Simulation summary

[RPBE on r²SCAN+rVV10 geometries] a shorted capacitor of polar (Pca21) Hf0.5Zr0.5O2 (001) between W(110) electrodes, 8 cation planes thick, ordered alloy, bcc W strained to fit the film, abrupt single-domain model, polarization counted from cubic fluorite, with Mo in place of all the outermost cations and 1 O added for each outermost cation at its top interface, polarized away from the top interface (remark: not checked against measurements; sensitive to spin): change in conduction band offset at the top electrode relative to the stoichiometric interface = 0.62 eV
[PBEsol on r²SCAN+rVV10 geometries] Ru/o-ZrO2/Ru stack in short circuit ((111)-oriented Pca2_1 film, (0001)-oriented metal), 6 cation planes thick, hcp Ru strained to fit the film, abrupt single-domain model, polarization counted from cubic fluorite, with 1/2 O added for each outermost cation at its top interface, polarized toward the top interface (remark: not checked against measurements): change in conduction band offset at the top electrode relative to the stoichiometric interface = 0.32 eV
[RPBE on r²SCAN+rVV10 geometries] Mo/o-Hf0.5Zr0.5O2/Mo stack in short circuit ((001)-oriented Pca2_1 film, (110)-oriented metal), 8 cation planes, ordered cation sublattice, film's in-plane lattice imposed on bcc Mo, abrupt monodomain model, top interface with Sc on all outermost cation sites and a deficit of 1/2 O per such site, P (from cubic fluorite) pointing away from the bottom interface (remark: not checked against measurements; the film became distorted at an interface): change in conduction band offset at the top electrode relative to the stoichiometric interface = -0.63 eV
[RPBE on r²SCAN+rVV10 geometries] wurtzite Al0.67Sc0.33N(0001) capacitor with short-circuited Mo(110) electrodes, 8 cation planes thick, ordered alloy with zigzag chains of the rarer cation, bcc Mo strained to fit the film, abrupt single-domain model, with Al in place of all the outermost cations at its top interface, polarized away from the top interface (remark: not checked against measurements): change in conduction band offset at the top electrode relative to the stoichiometric interface = -0.08 eV